tetragonal HfVGe(114) slab (I4/mmm, #139)
functional: DFT-r2SCAN
E_surf: 2.20 J m⁻²

monoclinic Ag₃CdIn(010) slab (P2₁/m, #11), slab: large
functional: DFT-r2SCAN
OH adsorption energy using the regularized-restored SCAN (r²SCAN) functional: 0.01 eV
OOH adsorption energy using the regularized-restored SCAN (r²SCAN) functional: 3.56 eV
OH adsorption energy minus OOH adsorption energy with the r2SCAN meta-GGA functional: -3.55 eV

orthorhombic Zn₃WN₄ (Pmn2₁, #31)
functional: a search for hops corrected in HSE06 (with a learned potential, which alone relaxed some or all structures)
Em (Cu_i, lowest-barrier path, HSE06): 0.525 eV

Mg2RhGe2 (C2/m)
functional: DFT-r2SCAN
density ρ: 5.55 g/cm3
formation energy with respect to competing phases: 36 meV atom⁻¹
cohesive energy (E_coh): 3.76 eV atom⁻¹
N(EF): 0.26 per eV per atom